Computed values

Task: estimate the r²SCAN+rVV10 result for cubic La₃CoSb (space group #221).
Answer: field gradient Vzz (La) 10.1 ×10²¹ V/m², field gradient's asymmetry (La) 0.00, quadrupole coupling size (La) 50.3 MHz, highest NQR line (La) 10.8 MHz, field gradient Vzz (Co) 0.00 ×10²¹ V/m² and field gradient Vzz (Sb) 0.00 ×10²¹ V/m²

As measured, AlSb (F-43m) has a longitudinal speed of sound of 4.85 km/s (298 K), a transverse speed of sound of 2.84 km/s and a Debye temperature of 292 K (referred to 0 K).
Q: What does revTPSS give for AlSb (space group F-43m)?
A: The longitudinal speed of sound is 4.71 km/s, the transverse speed of sound is 2.65 km/s and the Debye temperature is 283 K.

Task: estimate the r2SCAN meta-GGA result for V_Ge× in tetragonal ZnAl₂GeN₄ (space group #121) (Ge-rich).
Answer: unrelaxed formation energy 9.33 eV

Task: estimate the r2SCAN meta-GGA result for the 189Os Mössbauer spectrum of tetragonal Fr₃OsF₇ (space group #127).
Answer: quadrupole coupling (Os) 33.09 mm/s, field gradient Vzz (Os) 46.5 ×10²¹ V/m² and field gradient's asymmetry (Os) 0.10